Calculated properties

We ran r2SCAN+rVV10 on a 5-layer stack of BN in Ab Ba Ac Ca Ac stacking (registry given bottom first, anions in caps) and found that its distance between neighboring atomic planes at the interface of layers 1 and 2 from the bottom is 3.285 Å, its distance between neighboring atomic planes at the interface of layers 2 and 3 from the bottom is 3.262 Å, its distance between neighboring atomic planes at the interface of layers 3 and 4 from the bottom is 3.273 Å and its distance between neighboring atomic planes at the interface of layers 4 and 5 from the bottom is 3.285 Å.
When a 5-layer stack of WS2 in AbA BcB CaC BcB AbA stacking (registry given bottom first, anions in caps) is calculated with DFT-LDA (remark: not checked against measurements), the distance between neighboring atomic planes at the interface of layers 1 and 2 from the bottom is 2.937 Å, the distance between neighboring atomic planes at the interface of layers 2 and 3 from the bottom is 2.942 Å, the distance between neighboring atomic planes at the interface of layers 3 and 4 from the bottom is 2.942 Å and the distance between neighboring atomic planes at the interface of layers 4 and 5 from the bottom is 2.937 Å.